tantalum nitride (P-6m2), WC-type, uniaxial compression along [2-1-10], other stress components relaxed | RPBE | compressive Cauchy stress at a compressive strain of 12% 102.2 GPa | compressive Cauchy stress at a compressive strain of 14% 127.6 GPa | compressive Cauchy stress at a compressive strain of 16% 155.4 GPa | compressive Cauchy stress at a compressive strain of 18% 186.5 GPa | compressive Cauchy stress at a compressive strain of 20% 220.8 GPa
gas-phase reaction AlH2(EtCp) → AlH2(CH3) + cyclo[C(CH2)CHCHCHCH] | r2SCAN-D4//PBE0-D3(BJ) (remark: the same calculation in ωB97M-V missed its lab check on main-group barriers; a bond opens before this saddle, over an unknown barrier) | transition-state enthalpy relative to reactants at 298 K, one step 178.6 kJ/mol
(100)-oriented Si slab with a 2×1 reconstruction and every dimer atom singly terminated by Br, one impact of a neutral 25 eV Ar atom, incident along the normal, aimed at a point 0.1 Å from the highest atom, which is Br, on a line that passes 0.10 Å from Br 2.1 Å above the top and 0.70 Å from Si at the top, slab at 0 K, depths below the host's highest atom, negative above it | r2SCAN molecular dynamics (remark: one trajectory, not a mean) | E_k(projectile) at t = 1.2 fs 25.01 eV | E_k(projectile) at t = 7.1 fs 24.98 eV | E_k(projectile) at t = 13 fs 24.33 eV | E_k(projectile) at t = 19.2 fs 19.43 eV | E_k(projectile) at t = 26.8 fs 1.68 eV | E_k(projectile) at t = 33.9 fs 2.35 eV
α-alumina, N–vacancy defect pair (NO–VAl), charge -1, spin 1/2, about C1 symmetry, nucleus: O with 3 Al at 1.76 to 1.83 Å, 2.76 Å from the atom with the most spin | HSE06 | ¹⁷O A-tensor eigenvalue of smallest magnitude -0.61 MHz | intermediate-magnitude principal value of the ¹⁷O hyperfine tensor -0.94 MHz | largest-magnitude principal value of the ¹⁷O hyperfine tensor -6.95 MHz | core spin-polarisation contribution to A_iso(¹⁷O) 1.43 MHz
β-silicon nitride, C–vacancy defect pair (CN–VN), charge -1, spin 1/2, on the N site with 3 Si at a mean 1.73 Å and the N site with 3 Si at a mean 1.74 Å, about Cs symmetry, nucleus: N with 3 Si at 1.73 to 1.74 Å, 4.16 Å from the atom with the most spin, mean of 2 alike | HSE06 | smallest-magnitude principal value of the ¹⁴N hyperfine tensor 1.98 MHz | ¹⁴N A-tensor eigenvalue of intermediate magnitude 2.01 MHz | ¹⁴N hyperfine A-tensor eigenvalue with the largest absolute value 2.59 MHz | core spin-polarisation contribution to the ¹⁴N Fermi contact term -0.10 MHz
amorphous multicomponent oxide with In, Ga and Zn cations in a mole ratio of 10:1:1, O atom (bonded to 3 In; 2.93 Å from the defect) at an O vacancy holding two H (charge +2; as one H on metal and a hydroxyl; the missing O was bonded to 3 In; nearest metals In at 1.8 Å, In at 2.3 Å, In at 2.3 Å, In at 3.2 Å and In at 3.6 Å) | LAK on r2SCAN geometries (remark: such values missed their lab check; a learned potential made the glass) | C_Q(¹⁷O) 5.43 MHz
amorphous form of InGaZnO4, Ga atom (bonded to 6 O; 3.90 Å from the defect) at an O vacancy holding one H (charge -1; as H on metal; the missing O was bonded to 1 In, 1 Ga and 1 Zn; nearest metals In at 1.5 Å, Ga at 1.6 Å, Ga at 2.6 Å, Ga at 3.5 Å and Ga at 3.6 Å) | HSE06 on r2SCAN geometries (remark: such values missed their lab check; a learned potential made the glass; the structure isn't a minimum in HSE06; metals trap two of the electrons, and in HSE06 such forms are almost never as stable as charge +1) | ⁷¹Ga NMR quadrupolar coupling parameter C_Q 12.1 MHz
an adlayer of CN on Si-terminated Mo3Si(110), 1.35 nm² cell | rev-vdW-DF2 | WF at 0.7 per nm² 4.85 eV | mean Bader partial charge summed over each adsorbate, at 0.7 adsorbates per square nanometer -1.32 e | WF at 5.9 per nm² 6.17 eV | mean Bader partial charge summed over each adsorbate, at 5.9 adsorbates per square nanometer -1.00 e
clean Cu(111), C atom (bonded to 3 H and P; one of 3 alike) of intact adsorbed PMe3, adsorbed at a surface density of 1.14 × 10¹⁴ per cm² | r2SCAN on r2SCAN+rVV10 geometries (remark: the hole is probably overscreened in this small cell) | C Bader charge (core-hole state, incl. hole charge) -1.37 e | screening electrons gained by the adsorbate with the core hole (Bader count, which overstates charge transfer) 0.48
the gas-phase dissociative electron attachment e⁻ + AsH(vinyl) → AsH⁻ + C2H3 | B2GP-PLYP-D3(BJ)//ωB97X-D3(BJ) (remark: not checked against measurements) | thermodynamic threshold (T = 0 K) 2.01 eV
gaseous GaH3(NCMe), name: (acetonitrile)trihydridogallium | B2GP-PLYP-D3(BJ)//ωB97X-D3(BJ) (remark: not checked against measurements) | first vertical ionization energy 9.69 eV | adiabatic ionization potential 8.61 eV | EA_adiab 0.14 eV | VDE of the anion 1.64 eV
gas-phase dissociative ionization e⁻ + SiBr(OMe) → SiBr + OCH3⁺ (rearranged) + 2 e⁻ | ωB97M-V//ωB97X-D3(BJ) (remark: not checked against measurements) | thermodynamic threshold (T = 0 K) 11.96 eV
Cl on As's site in free-standing monolayer arsenene (buckled honeycomb) | dielectric-dependent range-separated hybrid r2SCAN | charge state with the lowest formation energy at midgap E_F 0.00 e | highest accessible stable charge state q 1 e | minimum stable charge state -1 e
isolated W adatom on Ru(0001) at an A step (square microfacet) | r2SCAN+rVV10 (remark: this method missed its lab check on barriers; the adatom is metastable, as it's lower once it enters or rearranges the surface; the slab's magnetism may be an artefact) | terrace hopping barrier, upper terrace 0.628 eV | barrier to adatom hopping along the ascending step edge, on the lower terrace side 1.226 eV | energy barrier for an adatom at the upper step edge to hop down to the lower terrace 1.307 eV | ESB for a descending hop (descent transition state relative to terrace transition state) 0.986 eV | step-edge exchange barrier for downward transport, referenced to the adatom at the upper edge 0.332 eV | Ehrlich–Schwoebel barrier for exchange (step-descent saddle energy minus terrace saddle energy) 0.011 eV
amorphous multicomponent oxide with In, Ga and Zn cations in a mole ratio of 1:1:2, In atom (bonded to 6 O at 2.12 to 2.35 Å), melt-quench model no. 6, without defects | LAK on r2SCAN geometries (remark: such values missed their lab check, which had only other elements; a learned potential made the glass) | ¹¹⁵In quadrupolar coupling constant C_Q -219 MHz
aqueous-phase Si–Ge bond scission in the SiGe cluster model SiH2(GeH3)-GeH3 by HO2⁻ without O–O cleavage in the anion, 3 additional explicit H₂O, etchant at 1 mol L⁻¹, associative reaction path | ωB97M-V/C-PCM//B3LYP-D4 (remark: this method missed its lab check; no saddle was found, so a constrained structure stands in for it) | ΔG of TS2 vs. separated reactants (Si–Ge cleavage, 25 °C) 24.6 kJ/mol
phosphorus-doped 2H-WSe2 (P63/mmc) at a doping concentration of 2.0×10²¹ cm⁻³ (6.25% of Se sites), layered bulk crystal, periodic neutral dopants, pristine r2SCAN+rVV10 cell, no SOC | HSE06 on r2SCAN+rVV10 geometries (remark: this method missed its lab check) | theoretical band-gap change ΔE_g for jellium hole doping of the pure host to the same carrier concentration -0.036 eV
gaseous P(OMe)2, name: dimethoxophosphorus | ωB97M-V//ωB97X-D3(BJ) | phosphorus 3p content of the orbital vacated by vertical electron removal 79 % | oxygen 2p content of the orbital vacated by vertical electron removal 14 % | RMS radius of the vertically ionized orbital 1.6 angstrom
initially bare Ir(111), after adsorbing 7.9 Cl per nm², removal of one surface atom as IrCl3(g), 0.76 nm² cell | r2SCAN+rVV10 (remark: not checked against measurements; an upper bound) | E_rem, lowest value among the sites found, any ligands sourced from the surface 6.85 eV
gaseous MoCp2H, name: bis(cyclopentadienyl)hydridomolybdenum | binary-encounter-Bethe (BEB) theory on Hartree-Fock orbitals with an ωB97M-V threshold (remark: not checked against measurements; Hartree-Fock's electronic state may differ from DFT's) | total electron ionization cross section at 8 eV 0.337 Å² | total electron ionization cross section at 10 eV 1.19 Å² | total electron ionization cross section at 12 eV 3.12 Å² | total electron ionization cross section at 15 eV 6.00 Å² | total electron ionization cross section at 20 eV 11.6 Å² | total electron ionization cross section at 30 eV 19.8 Å²
Al substituting for Ru at the Σ9 (221)[1-10] symmetric tilt grain boundary in CsCl-type RuAl, one antisite atom per 0.80 nm² | RPBE (remark: not checked against measurements) | segregation energy at the most stable site, relative to a substitutional site in bulk RuAl (negative = favorable segregation) -0.85 eV
SiCl4 adsorbed on α-cristobalite SiO2(101) with 2.4 OSiMe3 and 2.4 OH per nm², coverage 0.61 per nm², intact | r2SCAN+rVV10 (remark: not checked against measurements; distant slab atoms move, so it may depend on the cell's size; one of several forms of this termination) | adsorption energy (negative if bound) -0.37 eV
t-phase Hf0.5Zr0.5O2 (space group P42/nmc) with 6.25 cation% Si, epitaxially strained to the (111) plane of the polar phase at -1% biaxial strain, in its own lowest-energy orientation, single Hf15Zr15Si2O64 SQS | HSE06 on r2SCAN+rVV10 geometries (remark: the same calculation in r2SCAN+rVV10 missed its lab check; the tetragonal cell is distorted, and is tetragonal only on average) | energy above the polar Pca2_1 film -42.3 meV per formula unit
N in place of one Si atom 0.6 Å below the Si-terminated C54-TiSi2(111) surface, axes a < b < c, N relaxes off the site | rev-vdW-DF2 (remark: this method missed its lab check on pure metals; the clean surface is partly reconstructed; metastable, as a structure with a displaced host atom lies lower) | substitution energy of N for Si (N referenced to gas-phase NH3 minus 3/2 H2, Si to solid Si) 0.67 eV
aqueous-phase silicon–nitrogen bond hydrolysis assisted by H2SO4 in silicon nitride modeled as the Si(NHSiH3)2F-NHSiH3 cluster, microsolvated by 3 additional H2O, c(preassociated etchant) = 1 mol/L, associative path | ωB97M-V/C-PCM//B3LYP-D4 (remark: this method missed its lab check; ωB97M-V's Si-N barriers are far below those from measured etch rates) | Gibbs free energy barrier at 25 °C (largest rise from the reactants or any preceding minimum, including off-path minima) 95.7 kJ/mol | log10 of the per-bond transition state theory rate in s⁻¹ at 25 °C with 1 M preformed etchant complex -4.0
amorphous HfO2 with 6.7 OH/nm², reaction WCl5 → WCl4* + Cl*, 1.19 nm² supercell | r2SCAN+rVV10 (remark: not checked against measurements; one patch of a glass that a learned potential made; other bonds change too) | adsorbed-product state energy with respect to the isolated reactants -3.51 eV
gas-phase negative ion formation via e⁻ + OsOF3 → OsOF2⁻ + F | ωB97M-V//ωB97X-D3(BJ) (remark: not checked against measurements) | thermodynamic threshold (T = 0 K) 1.16 eV
wurtzite AlN(0001) capacitor with shorted MoSi2(110) electrodes, 8 cation planes thick, tetragonal MoSi2 strained to fit the film, abrupt single-domain model, polarized from bottom to top, with one N moved from the film's outermost layer into the electrode at the bottom interface, one per 75 Å², neutral cell, planes counted from the interface that the polarization points away from | r2SCAN+rVV10 (remark: not checked against measurements; an electrode reconstructed) | polar cation–anion off-centring along the film normal in cation layer 1 0.56 angstrom | polar cation–anion off-centring along the film normal in cation layer 2 0.59 angstrom | polar cation–anion off-centring along the film normal in cation layer 3 0.59 angstrom | polar cation–anion off-centring along the film normal in cation layer 4 0.59 angstrom | polar cation–anion off-centring along the film normal in cation layer 5 0.59 angstrom | polar cation–anion off-centring along the film normal in cation layer 6 0.59 angstrom
bixbyite indium oxide, Mn_i migration, path: the lowest for long-range travel, charge +3 | r2SCAN (remark: depends on the cell's size; a rival form or path lies close; the supercell may bias an open shell's anisotropy; not checked against measurements) | lowest principal value of the elastic dipole difference, saddle point minus orientation-averaged ground state (positive = expansive) 3.9 eV | intermediate principal value of the saddle-point elastic dipole tensor relative to the orientation-averaged ground state (positive = expansive) 6.3 eV | largest principal value of the saddle-point elastic dipole tensor relative to the orientationally averaged ground-state dipole tensor (positive for lattice expansion) 6.8 eV
amorphous indium gallium oxide with an atomic In:Ga ratio of 1:2, In atom (bonded to 5 O; to 6 O without the defect; 3.66 Å from the defect) at interstitial H (charge +1; as a hydroxyl; nearest metals Ga at 2.5 Å, In at 2.6 Å, In at 2.6 Å, In at 2.9 Å and In at 2.9 Å) | r2SCAN (remark: such values missed their lab check, which had only other elements; a learned potential made the glass; includes a lasting rearrangement of the glass) | ¹¹⁵In quadrupolar coupling constant C_Q -383 MHz | η (EFG) 0.51
gas-phase ion-pair formation e⁻ + B(O)Me → BMe⁺ + O⁻ + e⁻ | PBE0-D3(BJ)//ωB97X-D3(BJ) (remark: not checked against measurements) | thermodynamic threshold (T = 0 K) 16.44 eV
the aqueous oxidation of the Si-Si bond of Si(OH)2F-SiH3 (a cluster model of silicon) by peracetic acid, 3 further explicit waters, etchant at 1 mol/L, multistep oxidation | ωB97M-V/SMD//B3LYP-D4 (remark: this method missed its lab check) | ΔG‡(25 °C, largest rise from reactants or any earlier minimum) 64.8 kJ/mol | log10(k_Eyring/s⁻¹) per bond at 25 °C with 1 mol/L etchant 1.4 | log_10 of the per-bond second-order Eyring rate constant (M⁻¹ s⁻¹) at 25 °C in the dilute limit 1.4